Calculated properties

Task: estimate the r²SCAN+rVV10 result for the 197Au Mössbauer spectrum of Cs4AuICl2 (I4/mmm).
Answer: Mössbauer quadrupole splitting of gold 0.02 mm/s, principal component of the electric field gradient at the gold site 0.196 ×10²¹ V/m² and η of the EFG at Au 0.00

Q: What does r²SCAN give for 197Au Mössbauer spectroscopy of La2AuGa2 (C2/m, No. 12)?
A: The Mössbauer quadrupole splitting of gold is 3.41 mm/s, the principal component of the electric field gradient at the gold site is 31.7 ×10²¹ V/m² and the η of the EFG at Au is 0.30.

Q: What does r²SCAN+rVV10 give for 197Au Mössbauer spectroscopy of Rb3Na2AuP2 (P63/mmc, No. 194)?
A: The Mössbauer quadrupole splitting of gold is -7.19 mm/s, the principal component of the electric field gradient at the gold site is -67.8 ×10²¹ V/m² and the η of the EFG at Au is 0.00.

Task: estimate the r²SCAN result for 193Ir Mössbauer spectroscopy of Zr2Ir2In (P4/mbm, No. 127).
Answer: Mössbauer quadrupole splitting of iridium 2.08 mm/s, principal component of the electric field gradient at the iridium site 12.5 ×10²¹ V/m² and η of the EFG at Ir 0.72

Task: estimate the r²SCAN result for 193Ir Mössbauer spectroscopy of RhIrO4 (Cmmm, No. 65).
Answer: Mössbauer quadrupole splitting of iridium -3.46 mm/s, principal component of the electric field gradient at the iridium site -20.4 ×10²¹ V/m² and η of the EFG at Ir 0.79

Task: estimate the r²SCAN result for 197Au Mössbauer spectroscopy of Ti2Pd6Au (C2/m, No. 12).
Answer: Mössbauer quadrupole splitting of gold -2.40 mm/s, principal component of the electric field gradient at the gold site -22.2 ×10²¹ V/m² and η of the EFG at Au 0.32

Q: What does r²SCAN give for 197Au Mössbauer spectroscopy of HfAuZn11 (C2/m, No. 12)?
A: The Mössbauer quadrupole splitting of gold is 0.92 mm/s, the principal component of the electric field gradient at the gold site is 7.91 ×10²¹ V/m² and the η of the EFG at Au is 0.77.

Task: estimate the r²SCAN result for 197Au Mössbauer spectroscopy of Ir2AuSn4 (R-3m, No. 166).
Answer: Mössbauer quadrupole splitting of gold -3.44 mm/s, principal component of the electric field gradient at the gold site -32.4 ×10²¹ V/m² and η of the EFG at Au 0.00